First-principles data

Compound, Theory, Areal energy density of the interface [J/m^2]
zinc oxide (0001̄) contacted by RhGa, r2SCAN meta-GGA, 1.51
cadmium selenide (101̄0) contacted by AuCu₃, r2SCAN meta-GGA, 0.94
cadmium sulfide (0001) contacted by tin, r2SCAN meta-GGA, 0.37
H-terminated diamond(111) contacted by titanium digermanide, r2SCAN meta-GGA, 0.47
beryllium telluride (001) contacted by Hf₂Ga, r2SCAN meta-GGA, 0.44
β-Ga₂O₃(2̄01) contacted by strontium, r2SCAN meta-GGA, -5.27
Ti2AlN on AlN(000-1), r2SCAN meta-GGA, -0.75
diamond(111) contacted by Mo₃Ge, r2SCAN meta-GGA, 3.17
Pt3Si on SiGe(001), r2SCAN meta-GGA, -0.12
3C-SiC(001) contacted by VIr₃, r2SCAN meta-GGA, 1.52
SiGe(110) contacted by CaAu₅, r2SCAN meta-GGA, 0.37
diamond(110) contacted by potassium, r2SCAN meta-GGA, 4.52
aluminum nitride (101̄0) contacted by yttrium diboride, r2SCAN meta-GGA, 2.04
AlGaN₂(101̄0) contacted by MgGa₂, r2SCAN meta-GGA, 1.02
InAlP₂(110) contacted by gold, r2SCAN meta-GGA, 0.55
germanium(001) contacted by La₃Se₄, r2SCAN meta-GGA, 0.74